1. Mg/W co-substituted HfO2 (monoclinic, P21/c) with cation fractions of 6.25% and 6.25%, respectively, cell and ions relaxed to zero stress, single Hf28Mg2W2O64 SQS cell: r2SCAN+rVV10 (remark: not checked against measurements) shortest edge of the pseudocubic cell 5.075 Å, middle edge of the pseudocubic cell 5.160 Å, longest edge of the pseudocubic cell 5.247 Å
2. La/V co-substituted HfO2 (monoclinic, P21/c) with cation fractions of 6.25% and 6.25%, respectively, cell and ions relaxed to zero stress, single Hf28La2V2O64 SQS cell: LDA (remark: not checked against measurements) shortest edge of the pseudocubic cell 5.068 Å, middle edge of the pseudocubic cell 5.141 Å, longest edge of the pseudocubic cell 5.280 Å
3. antipolar Pbca-HfO2 with 6.25% of the host cations replaced by yttrium and 6.25% by niobium, film constrained in plane to the (001) net of the polar phase, biaxially strained by +2%, own lowest-energy orientation, alloy modeled by one Hf28Y2Nb2O64 SQS: r2SCAN (remark: not checked against measurements) shortest edge of the pseudocubic cell 4.941 Å, middle edge of the pseudocubic cell 5.143 Å, longest edge of the pseudocubic cell 5.363 Å
4. Ti-substituted Pbca ZrO2 (antipolar orthorhombic), Ti/(all cations) = 12.5%, film constrained in plane to the (001) net of the polar phase, biaxially strained by -2%, own lowest-energy orientation, alloy modeled by one Zr28Ti4O64 SQS: PBEsol (remark: not checked against measurements) shortest edge of the pseudocubic cell 4.907 Å, middle edge of the pseudocubic cell 5.136 Å, longest edge of the pseudocubic cell 5.212 Å
5. non-polar orthorhombic (Pbcn) HfO2 with La on 12.5% of the cation sites and compensating vacancies on 3.12% of the O sites, with the dopants filling adjacent cation planes in turn, normal to the polar phase's b axis, supercell of Hf28La4O62, σ_ij = 0 for all components: r2SCAN (remark: not checked against measurements) shortest edge of the pseudocubic cell 5.068 Å, middle edge of the pseudocubic cell 5.205 Å, longest edge of the pseudocubic cell 5.638 Å
6. Ti-substituted Pbca HfO2 (antipolar orthorhombic), Ti/(all cations) = 6.25%, film constrained in plane to the (001) net of the polar phase, biaxially strained by +1%, own lowest-energy orientation, alloy modeled by one Hf30Ti2O64 SQS: r2SCAN+rVV10 (remark: not checked against measurements) shortest edge of the pseudocubic cell 4.937 Å, middle edge of the pseudocubic cell 5.048 Å, longest edge of the pseudocubic cell 5.274 Å
7. polar orthorhombic (Pca21) HfO2 with La on 6.25% of the cation sites and compensating vacancies on 1.56% of the O sites, clamped to the polar phase's (111) plane at -1% biaxial strain, in its own lowest orientation, one quasi-random Hf30La2O63 cell: LDA (remark: not checked against measurements) shortest edge of the pseudocubic cell 4.985 Å, middle edge of the pseudocubic cell 5.035 Å, longest edge of the pseudocubic cell 5.186 Å
8. tetragonal (P42/nmc) Hf0.5Zr0.5O2 with Tb on 18.8% of the cation sites and compensating vacancies on 4.69% of the O sites, stress-free, one quasi-random Hf13Zr13Tb6O61 cell: r2SCAN (remark: not checked against measurements; the tetragonal cell is distorted, and is tetragonal only on average; nearer to cubic than to tetragonal) shortest edge of the pseudocubic cell 5.149 Å, middle edge of the pseudocubic cell 5.160 Å, longest edge of the pseudocubic cell 5.161 Å
9. Sc/P co-substituted Hf0.5Zr0.5O2 (monoclinic, P21/c) with cation fractions of 9.38% and 9.38%, respectively, cell and ions relaxed to zero stress, single Hf13Zr13Sc3P3O64 SQS cell: r2SCAN+rVV10 (remark: not checked against measurements) shortest edge of the pseudocubic cell 5.127 Å, middle edge of the pseudocubic cell 5.193 Å, longest edge of the pseudocubic cell 5.357 Å
10. antipolar Pbca phase of Hf0.5Zr0.5O2 with Ca substituted on 6.25% of the cation sites and 3.12% of the O sites vacant for charge compensation, film constrained in plane to the (001) net of the polar phase, biaxially strained by 0%, own lowest-energy orientation, alloy modeled by one Hf15Zr15Ca2O62 SQS: r2SCAN+rVV10 (remark: not checked against measurements) shortest edge of the pseudocubic cell 5.045 Å, middle edge of the pseudocubic cell 5.093 Å, longest edge of the pseudocubic cell 5.257 Å
11. non-polar orthorhombic (Pbcn) HfO2 with Sr on 6.25% of the cation sites and Nb on 12.5% of the cation sites, stress-free, one quasi-random Hf26Nb4Sr2O64 cell: r2SCAN (remark: not checked against measurements) shortest edge of the pseudocubic cell 4.937 Å, middle edge of the pseudocubic cell 5.221 Å, longest edge of the pseudocubic cell 5.702 Å